According to r²SCAN, Ca at the Hf position in monoclinic hafnium oxide (space group P21/c, no. 14) (charge -2, atom: Hf with 7 O at 2.00 to 2.26 Å, 3.3 Å from the defect) has a ground-state Bader charge of Hf of 2.63 e and a change in Hf Bader charge relative to the perfect crystal of -0.02 e. According to ωB97M-V/SMD//B3LYP-D4, neutral Ge–Sn bond hydrolysis in GeF3–SnH3 (GeSn cluster model) in water (3 additional explicit water molecules, pure water, associative mechanism) (remark: this method missed its lab check) has a Gibbs free energy of activation ΔG‡ at 25 °C for the greatest climb from the reactants or any previously reached minimum of 171.8 kJ/mol and a lg(k/s⁻¹) per bond from Eyring theory in pure H2O at 25 °C of -17.3. According to LAK on r²SCAN geometries, an O atom (bonded to 2 In, 1 Ga and 1 Zn; 3.65 Å from the defect) at an O vacancy holding one H (charge -1; as H on metal; the missing O was bonded to 1 In and 2 Ga; nearest metals Ga at 1.5 Å, Zn at 1.6 Å, Zn at 2.3 Å, Ga at 2.5 Å and Ga at 3.0 Å) in amorphous InGaZnO4 (remark: such values missed their lab check; a learned potential made the glass; metals trap two of the electrons, and in HSE06 such forms are almost never as stable as charge +1) has a ¹⁷O quadrupolar coupling constant C_Q of -1.19 MHz. According to transition-state theory on HSE06-D3(BJ)//r²SCAN+rVV10, isopropoxodimethylaluminium adsorbed on a-SiO2 slab with 4.1 surface OH per nm² (lateral cell area: 1.45 nm²) (remark: not checked against measurements; one patch of a glass that a learned potential made; the reference surface relaxed to a lower form; the slab has a lower form) has a k_B T² d ln k_des/dT for molecular desorption at 250 °C of 1.76 eV, a log10 of the rate coefficient for molecular desorption in s⁻¹ at 150 °C of -0.4, a log10 of the rate coefficient for molecular desorption in s⁻¹ at 250 °C of 3.6, a log10 of the rate coefficient for molecular desorption in s⁻¹ at 350 °C of 6.3 and a log10 of the rate coefficient for molecular desorption in s⁻¹ at 450 °C of 8.3. At the r²SCAN level, the niobium carbide (211) surface (space group Fm-3m, no. 225) (15.6 Å slab, relaxed in the 1×1 cell, a cut that shares one atomic plane's atoms between the two sides, with C outermost on one side and Nb on the other, on the side cut with C outermost, for the Nb atom 1.68 Å below the outermost atom) (remark: may depend on the slab's thickness; r2SCAN probably overstates the clean faces' magnetism) shows an outward relaxation relative to the bulk-terminated position of -0.21 Å, a lateral atomic relaxation from the bulk-truncated position of 0.01 Å, a Bader charge of 1.70 e and a closest Nb-C contact of 2.085 Å. At the r²SCAN level, an In atom (bonded to 5 O; 2.27 Å from the defect) at an O vacancy (charge +2; the missing O was bonded to 1 In and 3 Zn; nearest metals In at 2.3 Å, Zn at 2.4 Å, Zn at 2.5 Å, Zn at 2.7 Å and Zn at 3.3 Å) in amorphous indium-zinc oxide (1:2 In:Zn) (remark: not checked against measurements; a learned potential made the glass; without the cell's charged background, about 0.2 eV higher per unit of positive charge; with the core hole its sign may differ) shows a ΔE_B(In 1s, initial state) with respect to the pristine-film In average of 0.15 eV and an In 1s binding energy shift in the initial-state approximation, relative to the same atom without the defect of 0.04 eV. According to r²SCAN-D4//ωB97X-D3(BJ), the reactant complex of the gas-phase ligand exchange CoCp(CO)2 + AlH3 → CoH(CO)2 + AlH2Cp (singlet) (remark: not checked against measurements) has a 298 K enthalpy referenced to the isolated reactants of -64.3 kJ/mol. According to r²SCAN, the 11 non-hydroxyl O atoms (those within 4 Å of the defect) at interstitial H (charge -1; as a hydroxyl; nearest metals Zn at 2.4 Å, Zn at 2.5 Å, In at 2.5 Å, In at 2.9 Å and In at 3.3 Å) in amorphous In-Ga-Zn oxide (In:Ga:Zn = 5:1:3) (remark: not checked against measurements; a learned potential made the glass; it may ionize in a larger cell; metals trap two of the electrons, and in HSE06 such forms are almost never as stable as charge +1; includes a lasting rearrangement of the glass; without the cell's charged background, about 0.2 eV higher per unit of positive charge) has a mean O 1s binding energy shift in the initial-state approximation, relative to the same atoms without the defect of -0.09 eV.